{"formula": "NiCo2Ru2", "sg": "P2/m, #10", "case": "-3% (001) biaxial strain", "xc": "GGA-PBEsol", "volume per atom [A^3/atom]": 11.3}